{"formula": "Ru2HfAl", "sg": "P4/mmm", "xc": "DFT-r2SCAN", "average atomic basin volume of ruthenium from Bader analysis [Å3]": 20.9, "average atomic basin volume of hafnium from Bader analysis [Å3]": 11.9, "average atomic basin volume of aluminum from Bader analysis [Å3]": 6.7}